Calculated properties

| Formula | Symmetry | System | Functional | Remark | Result |
|---|---|---|---|---|---|
| PtCoGeSi | P2$_1$ | - | r2SCAN meta-GGA | - | calculated band gap 0.00 eV |
| NiSc | Pm-3m | -1.5% biaxial strain in the (001) plane | MACE-MPA-0 (machine-learned potential) | - | lowest optical phonon frequency at Γ (imaginary shown as negative) 176.2 1/cm |
| MnFeRh2 | P4/mmm | - | PW91 | - | DOS within ~0.4 eV of E$_F$ 0.857 states/eV per atom; highest spin magnetic moment among all atomic sites 3.815 μB |
| ordered AlP$_{0.5}$As$_{0.5}$ | P3m1 | - | DFT (PBE) | - | directional harmonic mean hole mass ⟨1/m$_h$*⟩⁻¹ 0.325 m0 |
| RbLi2SrSe4 | I4mm | - | DFT-LDA | doubtful | DOS within ~0.2 eV of E$_F$ 0.217 states/eV per atom |
| VNBr | Cmmm | external pressure of 6 GPa | DFT (PBE) | - | DOS within ~0.2 eV of E$_F$ 0.417 states/eV per atom; spin polarisation in the vicinity of the Fermi level 57.64 %; highest spin magnetic moment among all atomic sites 0.729 μB |
| In7P5As2 | Imm2 | Imm2 order with 48% unlike pairs | PBE+D3 | - | mean atomic volume 27.2 Å³ per atom |
| ZrW | Cmmm | - | DFT-LDA | - | mean atomic volume 17.6 Å³ per atom |
| WGe | P2$_1$3 | - | rev-vdW-DF2 | - | calculated band gap 0.00 eV |
| NbMoN$_2$ | P-3m1 | [0001] axis strained uniaxially by -1% | DFT (PBEsol) | - | cell length a 2.872 Å; cell length c 5.659 Å; crystal density 8.906 g/cm^3; ⟨d$_{NN}$⟩ 2.170 Å; minimum first-shell coordination distance d$_{min}$ of Nb 2.199 Å; longest center-to-vertex distance in the Nb coordination polyhedron 2.199 Å |
| PbSnSSe | R3m | - | DFT (PBEsol) | - | crystal density 6.995 g/cm^3; ⟨d$_{NN}$⟩ 2.915 Å; cell length a 8.367 Å; cell length c 20.53 Å |
| Li$_2$SrMgAsPO$_8$ | P3 | - | MACE-MPA-0 (machine-learned potential) | - | polycrystalline shear modulus in the Voigt-Reuss-Hill approximation 45.95 GPa; isotropic Young's modulus in the Voigt–Reuss–Hill (VRH) scheme 117.1 GPa; single-crystal elastic constant C11 151.6 GPa; single-crystal elastic constant C12 63.93 GPa; single-crystal elastic constant C13 50.09 GPa; single-crystal elastic constant C33 148.8 GPa |